DFT results

polar Pca2₁ phase of ZrO₂ with 3.12 cat.% Be and compensating vacancies on 1.56% of O sites, single-domain (001) epitaxial film at -2% in-plane biaxial strain, single Zr₃₁BeO₆₃ SQS, 1 ∥ long axis, 3 ∥ polarization defined relative to the fluorite phase by GGA-PBEsol (remark: not checked against measurements) -> elastic tensor component C11 395 GPa, elastic tensor component C22 367 GPa, elastic tensor component C33 382 GPa, elastic tensor component C23 137 GPa, elastic tensor component C13 133 GPa, elastic tensor component C12 181 GPa
wurtzite GaN with Mg on 16.7% of the cation sites and Ti on 16.7% of the cation sites, (0001) film at -2% biaxial strain, one quasi-random Ga32Mg8Ti8N48 cell, single domain by r²SCAN (remark: not checked against measurements) -> elastic tensor component C11 327 GPa, elastic tensor component C12 151 GPa, elastic tensor component C13 114 GPa, elastic tensor component C33 334 GPa, elastic tensor component C44 75 GPa
Ca-Ge co-doped wurtzite AlN with 4.17% Ca and 4.17% Ge on the cation sites, σ = 0, monodomain, single SQS configuration, Al₄₄Ca₂Ge₂N₄₈ by DFT-LDA (remark: not checked against measurements) -> elastic tensor component C11 369 GPa, elastic tensor component C12 140 GPa, elastic tensor component C13 114 GPa, elastic tensor component C33 347 GPa, elastic tensor component C44 107 GPa
GaN (wurtzite), In content 8.33% of cation sites, (0001) film, -3% biaxial strain, one Ga₄₄In₄N₄₈ SQS, single-domain by r2SCAN+rVV10 (remark: not checked against measurements) -> elastic tensor component C11 395 GPa, elastic tensor component C12 179 GPa, elastic tensor component C13 114 GPa, elastic tensor component C33 449 GPa, elastic tensor component C44 84 GPa
polar orthorhombic (Pca21) ZrO₂ with La on 3.12% of the cation sites and Cl on 1.56% of the anion sites, cell and ions relaxed to zero stress, single Zr₃₁LaO₆₃Cl SQS cell, single-domain state, 1 along the long axis, 3 along P measured from the fluorite phase by HSE (remark: not checked against measurements) -> elastic tensor component C11 319 GPa, elastic tensor component C22 376 GPa, elastic tensor component C33 374 GPa, elastic tensor component C23 123 GPa, elastic tensor component C13 87 GPa, elastic tensor component C12 123 GPa
Si-doped wurtzite ZnO with Si on 2.08% of cation sites and charge-compensating vacancies on 2.08% of cation sites, σ = 0, monodomain, single SQS configuration, Zn₄₆SiO₄₈ by r²SCAN (remark: not checked against measurements) -> elastic tensor component C11 196 GPa, elastic tensor component C12 117 GPa, elastic tensor component C13 104 GPa, elastic tensor component C33 207 GPa, elastic tensor component C44 37 GPa
polar Pca2₁ phase of ZrO₂ with 6.25 cat.% Al and compensating vacancies on 1.56% of O sites, cell and ions relaxed to zero stress, single Zr₃₀Al₂O₆₃ SQS cell, single-domain state, 1 along the long axis, 3 along P measured from the fluorite phase by r2SCAN+rVV10 (remark: not checked against measurements) -> elastic tensor component C11 319 GPa, elastic tensor component C22 381 GPa, elastic tensor component C33 391 GPa, elastic tensor component C23 131 GPa, elastic tensor component C13 100 GPa, elastic tensor component C12 127 GPa
Mg-Ti co-doped wurtzite Al₀.₆₇Sc₀.₃₃N with 8.33% Mg and 8.33% Ti on the cation sites, σ = 0, monodomain, single SQS configuration, Al₂₄Sc₁₆Ti₄Mg₄N₄₈ by r²SCAN (remark: not checked against measurements) -> elastic tensor component C11 288 GPa, elastic tensor component C12 149 GPa, elastic tensor component C13 132 GPa, elastic tensor component C33 154 GPa, elastic tensor component C44 102 GPa
Mg-Zr co-doped wurtzite AlN with 16.7% Mg and 16.7% Zr on the cation sites, (0001) film, +2% biaxial strain, one Al₃₂Mg₈Zr₈N₄₈ SQS, single-domain by r²SCAN (remark: not checked against measurements) -> elastic tensor component C11 285 GPa, elastic tensor component C12 121 GPa, elastic tensor component C13 116 GPa, elastic tensor component C33 186 GPa, elastic tensor component C44 110 GPa
polar Pca2₁ phase of Hf₀.₅Zr₀.₅O₂ with 6.25 cat.% Al and compensating vacancies on 1.56% of O sites, single-domain (111) epitaxial film at -1% in-plane biaxial strain, single Hf₁₅Zr₁₅Al₂O₆₃ SQS, 1 ∥ long axis, 3 ∥ polarization defined relative to the fluorite phase by r²SCAN (remark: not checked against measurements) -> elastic tensor component C11 336 GPa, elastic tensor component C22 402 GPa, elastic tensor component C33 405 GPa, elastic tensor component C23 136 GPa, elastic tensor component C13 106 GPa, elastic tensor component C12 134 GPa
AlN (wurtzite), Lu content 33.3% of cation sites, (0001) film, -3% biaxial strain, one Al₃₂Lu₁₆N₄₈ SQS, single-domain by r2SCAN+rVV10 (remark: not checked against measurements) -> elastic tensor component C11 304 GPa, elastic tensor component C12 155 GPa, elastic tensor component C13 135 GPa, elastic tensor component C33 294 GPa, elastic tensor component C44 64 GPa
wurtzite GaN with Sc on 16.7% of the cation sites, with the dopants filling whole columns along c, stress-free, Ga40Sc8N48 cell, single domain by r²SCAN (remark: not checked against measurements) -> elastic tensor component C11 317 GPa, elastic tensor component C12 139 GPa, elastic tensor component C13 110 GPa, elastic tensor component C33 318 GPa, elastic tensor component C44 87 GPa
Pca2_1 HfO₂:(Al,Ti) with 6.25% Al and 3.12% Ti on the cation sublattice and 1.56% charge-compensating V_O on the O sublattice, cell and ions relaxed to zero stress, single Hf₂₉Al₂TiO₆₃ SQS cell, single-domain state, 1 along the long axis, 3 along P measured from the fluorite phase by DFT-LDA (remark: not checked against measurements) -> elastic tensor component C11 365 GPa, elastic tensor component C22 401 GPa, elastic tensor component C33 409 GPa, elastic tensor component C23 139 GPa, elastic tensor component C13 122 GPa, elastic tensor component C12 152 GPa
Li-Si co-doped wurtzite AlN with 8.33% Li and 16.7% Si on the cation sites, σ = 0, monodomain, single SQS configuration, Al₃₆Si₈Li₄N₄₈ by r2SCAN+rVV10 (remark: not checked against measurements) -> elastic tensor component C11 382 GPa, elastic tensor component C12 127 GPa, elastic tensor component C13 98 GPa, elastic tensor component C33 370 GPa, elastic tensor component C44 116 GPa
Zn-Si co-doped wurtzite GaN with 4.17% Zn and 4.17% Si on the cation sites, σ = 0, monodomain, single SQS configuration, Ga₄₄Zn₂Si₂N₄₈ by HSE (remark: not checked against measurements) -> elastic tensor component C11 366 GPa, elastic tensor component C12 133 GPa, elastic tensor component C13 97 GPa, elastic tensor component C33 401 GPa, elastic tensor component C44 100 GPa
polar Pca2₁ phase of ZrO₂ with 6.25 cat.% Gd and compensating vacancies on 1.56% of O sites, single-domain (001) epitaxial film at +1% in-plane biaxial strain, single Zr₃₀Gd₂O₆₃ SQS, 1 ∥ long axis, 3 ∥ polarization defined relative to the fluorite phase by r²SCAN (remark: not checked against measurements) -> elastic tensor component C11 291 GPa, elastic tensor component C22 362 GPa, elastic tensor component C33 365 GPa, elastic tensor component C23 121 GPa, elastic tensor component C13 93 GPa, elastic tensor component C12 105 GPa
AlN (wurtzite), Sc content 45.8% of cation sites, σ = 0, monodomain, single SQS configuration, Al₂₆Sc₂₂N₄₈ by HSE -> elastic tensor component C11 296 GPa, elastic tensor component C12 155 GPa, elastic tensor component C13 140 GPa, elastic tensor component C33 141 GPa, elastic tensor component C44 109 GPa
polar orthorhombic (Pca21) HfO2 with La on 6.25% of the cation sites and Ta on 6.25% of the cation sites, (001) film at 0% biaxial strain, one quasi-random Hf28La2Ta2O64 cell, single domain, axis 1 the long one and 3 along the polarization as counted from fluorite by GGA-PBEsol (remark: not checked against measurements) -> elastic tensor component C11 357 GPa, elastic tensor component C22 384 GPa, elastic tensor component C33 369 GPa, elastic tensor component C23 133 GPa, elastic tensor component C13 114 GPa, elastic tensor component C12 145 GPa
wurtzite GaN with Mg on 25% of the cation sites and Ta on 12.5% of the cation sites, stress-free, one quasi-random Ga30Mg12Ta6N48 cell, single domain by HSE (remark: not checked against measurements) -> elastic tensor component C11 286 GPa, elastic tensor component C12 120 GPa, elastic tensor component C13 99 GPa, elastic tensor component C33 260 GPa, elastic tensor component C44 79 GPa
polar orthorhombic (Pca21) HfO₂ with 75% Zr on the cation sites, the dopants filling adjacent cation planes in turn, normal to the a axis, fully relaxed (zero stress), Zr₂₄Hf₈O₆₄ supercell, single ferroelectric domain, Voigt axes 1 ∥ long lattice vector and 3 ∥ P counted from fluorite by GGA-PBEsol (remark: not checked against measurements) -> elastic tensor component C11 375 GPa, elastic tensor component C22 382 GPa, elastic tensor component C33 370 GPa, elastic tensor component C23 127 GPa, elastic tensor component C13 114 GPa, elastic tensor component C12 149 GPa
polar orthorhombic Hf₀.₅Zr₀.₅O₂ (space group Pca2_1) with 3.12% of the cations replaced by Y and 3.12% by Ta, cell and ions relaxed to zero stress, single Hf₁₅Zr₁₅YTaO₆₄ SQS cell, single-domain state, 1 along the long axis, 3 along P measured from the fluorite phase by HSE (remark: not checked against measurements) -> elastic tensor component C11 354 GPa, elastic tensor component C22 409 GPa, elastic tensor component C33 399 GPa, elastic tensor component C23 131 GPa, elastic tensor component C13 100 GPa, elastic tensor component C12 136 GPa
wurtzite AlN with Mg on 8.33% of the cation sites and Si on 8.33% of the cation sites, (0001) film at +2% biaxial strain, one quasi-random Al40Mg4Si4N48 cell, single domain by r²SCAN (remark: not checked against measurements) -> elastic tensor component C11 352 GPa, elastic tensor component C12 105 GPa, elastic tensor component C13 102 GPa, elastic tensor component C33 306 GPa, elastic tensor component C44 124 GPa
ZnO (wurtzite), Be content 25% of cation sites, (0001) film, 0% biaxial strain, one Zn₃₆Be₁₂O₄₈ SQS, single-domain by DFT-LDA (remark: not checked against measurements) -> elastic tensor component C11 254 GPa, elastic tensor component C12 139 GPa, elastic tensor component C13 122 GPa, elastic tensor component C33 268 GPa, elastic tensor component C44 52 GPa
polar Pca2₁ phase of ZrO₂ with 3.12 cat.% Cd and compensating vacancies on 1.56% of O sites, cell and ions relaxed to zero stress, single Zr₃₁CdO₆₃ SQS cell, single-domain state, 1 along the long axis, 3 along P measured from the fluorite phase by DFT-LDA (remark: not checked against measurements) -> elastic tensor component C11 384 GPa, elastic tensor component C22 375 GPa, elastic tensor component C33 368 GPa, elastic tensor component C23 131 GPa, elastic tensor component C13 131 GPa, elastic tensor component C12 162 GPa
polar Pca2₁ phase of ZrO₂ with 3.12 cat.% Mg and compensating vacancies on 1.56% of O sites, single-domain (111) epitaxial film at +3% in-plane biaxial strain, single Zr₃₁MgO₆₃ SQS, 1 ∥ long axis, 3 ∥ polarization defined relative to the fluorite phase by r²SCAN (remark: not checked against measurements; the polar phase is strongly distorted) -> elastic tensor component C11 159 GPa, elastic tensor component C22 337 GPa, elastic tensor component C33 348 GPa, elastic tensor component C23 95 GPa, elastic tensor component C13 25 GPa, elastic tensor component C12 44 GPa
cerium-doped ZrO₂ in the polar Pca2_1 phase, Ce on 6.25% of cation sites, single-domain (001) epitaxial film at -1% in-plane biaxial strain, single Zr₃₀Ce₂O₆₄ SQS, 1 ∥ long axis, 3 ∥ polarization defined relative to the fluorite phase by r2SCAN+rVV10 (remark: not checked against measurements) -> elastic tensor component C11 401 GPa, elastic tensor component C22 386 GPa, elastic tensor component C33 385 GPa, elastic tensor component C23 138 GPa, elastic tensor component C13 127 GPa, elastic tensor component C12 172 GPa
polar Pca2₁ phase of HfO₂ with 6.25 cat.% Ca and compensating vacancies on 3.12% of O sites, single-domain (111) epitaxial film at -2% in-plane biaxial strain, single Hf₃₀Ca₂O₆₂ SQS, 1 ∥ long axis, 3 ∥ polarization defined relative to the fluorite phase by DFT-LDA (remark: not checked against measurements) -> elastic tensor component C11 423 GPa, elastic tensor component C22 390 GPa, elastic tensor component C33 383 GPa, elastic tensor component C23 140 GPa, elastic tensor component C13 152 GPa, elastic tensor component C12 185 GPa
cerium-doped Hf₀.₅Zr₀.₅O₂ in the polar Pca2_1 phase, Ce on 6.25% of cation sites, cell and ions relaxed to zero stress, single Hf₁₅Zr₁₅Ce₂O₆₄ SQS cell, single-domain state, 1 along the long axis, 3 along P measured from the fluorite phase by r2SCAN+rVV10 (remark: not checked against measurements) -> elastic tensor component C11 379 GPa, elastic tensor component C22 394 GPa, elastic tensor component C33 381 GPa, elastic tensor component C23 132 GPa, elastic tensor component C13 116 GPa, elastic tensor component C12 152 GPa
titanium-doped HfO₂ in the polar Pca2_1 phase, Ti on 6.25% of cation sites, single-domain (001) epitaxial film at 0% in-plane biaxial strain, single Hf₃₀Ti₂O₆₄ SQS, 1 ∥ long axis, 3 ∥ polarization defined relative to the fluorite phase by GGA-PBEsol (remark: not checked against measurements) -> elastic tensor component C11 361 GPa, elastic tensor component C22 390 GPa, elastic tensor component C33 383 GPa, elastic tensor component C23 124 GPa, elastic tensor component C13 103 GPa, elastic tensor component C12 136 GPa
Ca-Si co-doped wurtzite GaN with 25% Ca and 25% Si on the cation sites, σ = 0, monodomain, single SQS configuration, Ga₂₄Ca₁₂Si₁₂N₄₈ by r2SCAN+rVV10 (remark: not checked against measurements) -> elastic tensor component C11 242 GPa, elastic tensor component C12 121 GPa, elastic tensor component C13 106 GPa, elastic tensor component C33 257 GPa, elastic tensor component C44 76 GPa
polar orthorhombic (Pca21) Hf0.5Zr0.5O2 with Ba on 3.12% of the cation sites and compensating vacancies on 1.56% of the O sites, (111) film at -2% biaxial strain, one quasi-random Zr16Hf15BaO63 cell, single domain, axis 1 the long one and 3 along the polarization as counted from fluorite by GGA-PBEsol (remark: not checked against measurements) -> elastic tensor component C11 398 GPa, elastic tensor component C22 360 GPa, elastic tensor component C33 349 GPa, elastic tensor component C23 121 GPa, elastic tensor component C13 128 GPa, elastic tensor component C12 161 GPa
polar orthorhombic HfO₂ (space group Pca2_1) with 12.5% of the cations replaced by Lu and 12.5% by Nb, cell and ions relaxed to zero stress, single Hf₂₄Lu₄Nb₄O₆₄ SQS cell, single-domain state, 1 along the long axis, 3 along P measured from the fluorite phase by r²SCAN (remark: not checked against measurements) -> elastic tensor component C11 338 GPa, elastic tensor component C22 390 GPa, elastic tensor component C33 384 GPa, elastic tensor component C23 124 GPa, elastic tensor component C13 96 GPa, elastic tensor component C12 125 GPa